Calculated properties

With DFT-PBE, we obtain for PtPdGe₂ (100) in Pmn2₁ (thickness t = 5.5 Å) a mean distance to the nearest neighbour of 2.489 Å, a distance between the film's outermost nuclei of 3.619 Å and a shortest distance between two atoms of 2.473 Å.